BaCdSiS4 (space group Ama2); TASK; computed excess of the least direct gap over the band gap in TASK 0.03 eV